First-principles data

* rhombohedral Ba1 Cu2 Ge1 in No. 166: r²SCAN cell volume per atom 22 Å³ per atom
* tetragonal N2 Sr1 Ti1 in No. 129: PBEsol, with HSE06's band energies μ(m*_DOS/m0)^(3/2) for electrons 180 cm² V⁻¹ s⁻¹, c-axis electron mobility (tetragonal, trigonal or hexagonal) 1 cm² V⁻¹ s⁻¹
* NbMo3 in Fm-3m: PBEsol electrical resistivity of a square nanowire 8 nm wide at room temperature (with SOC) 15.8 uOhm cm
* hexagonal Fe3 In1 Si2 in No. 191, (303̄1) slab: r²SCAN surface energy σ 1.6 J m⁻²
* tetragonal Fe1 Pd2 Pt5 in No. 139: r²SCAN rigidity modulus 77 GPa, Young's modulus 208 GPa
* monoclinic Au2 Ba4 O7 in No. 14: r2SCAN+U enthalpy of formation -2.1 eV atom⁻¹
* orthorhombic Ga1 Si3 Sr4 in No. 38, spin-orbit: if heavy: linear response in r2SCAN λ 0.17
* rock-salt TaC in Fm-3m: r²SCAN magnetization M 0.0 μ_B/atom
* monoclinic Ga1 La1 Te2 in No. 11, temperature: 300: PBEsol κL along the c axis at room temperature from the phonon BTE with PBEsol 1.54 W/(m·K)
* tetragonal Ni1 O4 Sb2 in No. 135: Boltzmann equation in r2SCAN+U relative contribution of phonon coherences to the lattice thermal conductivity at room temperature (BTE, r2SCAN+U) 9.00 %, r2SCAN+U BTE mode-averaged phonon linewidth normalized by frequency at room temperature 2.00 %
* tetragonal Cd1 I6 In4 in No. 128, (100) slab: r²SCAN surface energy σ 0.1 J m⁻²
* rhombohedral Rh4 Ru5 in No. 166: r2SCAN+rVV10 enthalpy of formation 0.0 eV atom⁻¹
* tetragonal Ag1 Co1 Ti4 in No. 123: r²SCAN enthalpy of formation -0.2 eV atom⁻¹
* rhombohedral Mg1 N1 Zr2 in No. 166: r²SCAN width of the energy window where the principal components of Re ε differ in sign 0.00 eV, CIELAB chroma 11, L* value 80, a* (CIE 1976 L*a*b*) -2, CIELAB b* 11, lowest plasma energy ħω_p over all polarisations 3.27 eV
* tetragonal Ag3 Sc4 Zn1 in No. 123: r²SCAN cell volume per atom 20 Å³ per atom
* Zr3Be2B4 in C2/m: r²SCAN calculated bandgap 0.0 eV